Calculated properties

Formula & System & Method & Remark & Ru 3d binding-energy shift from gaseous RuO4 (Fermi-level reference for the solid, vacuum-level reference for the gas) [eV] \\
\hline
Ru(0001)/a-SiO2/Ru(0001) MIM structure with 1.1 added oxygen atoms per nm² & mean line of the regular Ru atoms inside the electrode in a stack & r²SCAN ΔSCF & one small model of the interface & -15.12 \\